| Compound | Space group | System | Functional | Remark | Result |
|---|---|---|---|---|---|
| diamond cubic silicon | Fd-3m | Sc in an interstitial position (Sc_i), lowest-energy configuration for each charge state | DD-r2SCAN | the spin is unsure | one third of the trace of the isotropic elastic dipole tensor, Tr(P)/3, in the 0 charge state (positive if the defect expands the lattice) 7.0 eV |
| B1 zirconium nitride | - | Sn dopant on a Zr site (Sn_Zr) | DFT-PBEsol | not checked against measurements | isotropic elastic dipole (positive for lattice expansion) 5.2 eV |
| Al | Fm-3m | Cu on Al's site | RPBE | the same calculation in PBEsol missed its lab check | isotropic elastic dipole (positive for lattice expansion) -2.8 eV |
| bcc tantalum | - | Ru-vacancy complex (Ru_Ta–v_Ta), lowest-energy structure on the migration pathway | DFT-PBEsol | this method missed its lab check | isotropic elastic dipole (positive for lattice expansion) -16.8 eV |
| germanium-I | - | substitutional Ti atom (Ti_Ge), lowest-energy configuration for each charge state | DD-r2SCAN | - | one third of the trace of the isotropic elastic dipole tensor, Tr(P)/3, in the 0 charge state (positive if the defect expands the lattice) 3.5 eV |
| zinc blende silicon carbide | - | Zn dopant on a Si site (Zn_Si), lowest-energy configuration for each charge state | DFT-HSE06 | not checked against measurements | principal value of the isotropic elastic dipole tensor, P, for q = -2 and E_F = E_VBM (positive = expansive) 8.7 eV |
| body-centered cubic tungsten | - | substitutional Re atom (Re_W) | RPBE | the same calculation in PBEsol missed its lab check | isotropic elastic dipole (positive for lattice expansion) -2.1 eV |
| cubic diamond (carbon) | - | substitutional Re atom (Re_C), lowest-energy configuration for each charge state | DD-r2SCAN | - | principal value of the isotropic elastic dipole tensor, P, for q = -1 and E_F = E_VBM (positive = expansive) 43.2 eV |
| rock salt magnesium oxide | - | Hf dopant on a Mg site (Hf_Mg), lowest-energy configuration for each charge state | DD-r2SCAN | not checked against measurements | principal value of the isotropic elastic dipole tensor, P, for q = +2 and E_F = E_VBM (positive = expansive) 11.0 eV |
| rhodium | Fm-3m | substitutional Cr atom (Cr_Rh) | RPBE | the same calculation in PBEsol missed its lab check | isotropic elastic dipole (positive for lattice expansion) -2.2 eV |
| B2 nickel monoaluminide | - | S dopant on an Al site (S_Al) | RPBE | not checked against measurements | isotropic elastic dipole (positive for lattice expansion) 1.3 eV |
| CsCl-type ruthenium aluminide | - | Ni dopant on a Ru site (Ni_Ru) | DFT-PBEsol | not checked against measurements | isotropic elastic dipole (positive for lattice expansion) -3.5 eV |
| zinc blende gallium phosphide | F-43m | Cl dopant on a P site (Cl_P), lowest-energy configuration for each charge state | DFT-r2SCAN | not checked against measurements | principal value of the isotropic elastic dipole tensor, P, for q = +2 and E_F = E_VBM (positive = expansive) 7.1 eV |
| zinc blende Si0.5Ge0.5 | - | Mg in an interstitial position (Mg_i), ordered alloy, at the energy minimum of the migration path | DFT-HSE06 | not checked against measurements | principal value of the isotropic elastic dipole tensor, P, for q = +2 and E_F = E_VBM (positive = expansive) 8.6 eV |
| cobalt | Fm-3m | substitutional Cu atom (Cu_Co) | RPBE | this method missed its lab check | isotropic elastic dipole (positive for lattice expansion) 1.2 eV |
| face-centered cubic gold | - | substitutional Ge atom (Ge_Au) | DFT-r2SCAN | the same calculation in PBEsol missed its lab check | isotropic elastic dipole (positive for lattice expansion) 0.6 eV |
| rock salt titanium nitride | Fm-3m | O dopant on a N site (O_N) | RPBE | not checked against measurements | isotropic elastic dipole (positive for lattice expansion) 2.1 eV |
| zinc blende gallium arsenide | - | Mn dopant on a Ga site (Mn_Ga), lowest-energy configuration for each charge state | DFT-r2SCAN | - | principal value of the isotropic elastic dipole tensor, P, for q = -1 and E_F = E_VBM (positive = expansive) 1.5 eV |
| CaF2-type cobalt disilicide | - | Sn dopant on a Si site (Sn_Si) | DFT-PBEsol | not checked against measurements | isotropic elastic dipole (positive for lattice expansion) 12.1 eV |
| zinc blende indium phosphide | F-43m | Li in an interstitial position (Li_i), lowest-energy structure on the migration pathway | DFT-PBEsol | the same calculation in r2SCAN missed its lab check | principal value of the isotropic elastic dipole tensor, P, for q = +1 and E_F = E_VBM (positive = expansive) 3.6 eV |
| nickel | Fm-3m | substitutional Cr atom (Cr_Ni) | RPBE | this method missed its lab check | isotropic elastic dipole (positive for lattice expansion) 1.3 eV |
| ferrite (iron) | - | substitutional Mn atom (Mn_Fe) | DFT-PBEsol | the same calculation in RPBE missed its lab check | isotropic elastic dipole (positive for lattice expansion) -0.3 eV |
| body-centered cubic niobium | - | substitutional Si atom (Si_Nb) | DFT-PBEsol | this method missed its lab check | isotropic elastic dipole (positive for lattice expansion) -6.1 eV |
| fcc silver | - | substitutional Si atom (Si_Ag) | DFT-PBEsol | this method missed its lab check | isotropic elastic dipole (positive for lattice expansion) -1.4 eV |